DFT results

## Ba2TiNbS6 (P-3m1)
GGA-PBEsol results
remark: doubtful: the average over energy may be far from the value at the Fermi level itself, and can even change the other way
DOS near EF (about ±0.4 eV): 0.146 states/eV per atom